DFT results

α-In2Se3-type monolayer of In2Se2Te (Se-In-Se-In-Te from the bottom), reversed form, fourfold metal above, in the cell of the polar form with fourfold metal below / r²SCAN+rVV10 (remark: not checked against measurements) / distance from 6-fold coordinated indium to the nearest selenium atom 2.71 Å / longest In–Se bond distance at the 6-coordinate In site 2.91 Å / r(In–Se) at the 4-coordinate In site 2.51 Å / r(In–Te) at the 4-coordinate In site 2.80 Å